DFT (PBEsol) run on BaMg8As6 in R-3 finished: bulk elastic modulus = 50 GPa
r2SCAN+D4 run on CdZn4Se2Te3 in R3m, No. 160, uniaxial ε_[1-100] = +2%, ε_⊥ = 0 finished: E_strained − E_unstrained = 2.869 meV/atom, uniaxial stress (tension positive) = 1.668 GPa
HSE06 hybrid DFT run on LiMn3S4F2 in P-3m1, No. 164, +1% [11-20] uniaxial strain finished: DOS near E_F (about ±0.2 eV) = 0.135 states/eV per atom, near-E_F spin polarization = 100 %, largest atomic spin magnetic moment = 4.276 μB
r2SCAN+rVV10+SOC run on LiTlBr2 in Cmcm, No. 63 finished: electron band mass = 0.61 m_e
DFT (PBEsol) run on BeZn3TeS3 in R3m, No. 160 finished: electron band mass = 0.24 m_e
HSE06 hybrid DFT run on BeZn2S3 in P3m1, No. 156, at 1 GPa finished: calculated band-gap energy = 4.00 eV
DFT-LDA run on MnLi5 in Cmmm, No. 65, same cell size and shape as MnPt5 finished: DOS near E_F (about ±0.2 eV) = 0.744 states/eV per atom, near-E_F spin polarization = -45.25 %, largest atomic spin magnetic moment = 3.655 μB
r2SCAN meta-GGA run on NaMgBN2 in I-4m2, No. 119, -0.75% [001] uniaxial strain finished: min. optical phonon freq. at Γ (imag. as negative) = 173.7 cm-1, average ε_∞ = 2.913, mean long-wavelength refractive index = 1.707, n_e − n_o = 0.203